Computed values

monoclinic BrCoI [Cc, No. 9] by DFT-r2SCAN → ΔHf -0.47 eV/atom
orthorhombic BiN4PbTh4 [Cmme, No. 67] by r2SCAN+rVV10 → ΔHf -1.67 eV/atom
monoclinic Br3ClCuNi [Pc, No. 7] by r2SCAN+U+rVV10 → ΔHf -0.60 eV/atom
tetragonal Al2Mg9Ni4O16 [P4/mmm, No. 123] by r2SCAN+U → ΔHf -2.63 eV/atom
rhombohedral C2HfTa [R-3m, No. 166] by DFT-PBEsol → ΔHf -0.88 eV/atom
cubic Br6Cs2Sb [Fm-3m, No. 225] by r2SCAN+rVV10 → ΔHf -1.33 eV/atom [expt.: Br6Cs2Sb (I41/amd): formation enthalpy = -268.3 kcal/mol, or -1.293 eV/atom (298 K)]
cubic Cu2Sb [Fm-3m, No. 225] by r2SCAN+rVV10 → ΔHf 0.16 eV/atom [expt.: Cu2Sb (P4/nmm): formation enthalpy = -2.74 kcal/mol (298 K)]
rhombohedral Cu2GaSr [R-3m, No. 166] by DFT-PBE → ΔHf -0.26 eV/atom
trigonal CaN3SnY [P3m1, No. 156] by DFT-r2SCAN → ΔHf -0.99 eV/atom
monoclinic Mg3Rh [C2/m, No. 12] by DFT-r2SCAN → ΔHf -0.31 eV/atom
hexagonal PTiW [P-62m, No. 189] by DFT-PBE → ΔHf -0.78 eV/atom
trigonal O4PbS [P-3m1, No. 164] by DFT-PBE → ΔHf -1.34 eV/atom [expt.: O4PbS (anglesite, Pnma): formation enthalpy = -919.94 kJ/mol (298 K)]